Computed values

## near-interface C_O in an a-SiO$_2$/a-InGaZnO$_4$ stack, a-InGaZnO$_4$ side of interface 1, d = 4.0 Å
HISS results
remark: one site in one model; a metastable level in HSE06; the glass itself may hold the carrier; includes a wider rearrangement of the stack; an unsure charge correction; the same calculation in HSE06 missed its lab check
+5/+4 trap level above the valence band edge of amorphous InGaZnO$_4$: 0.75 eV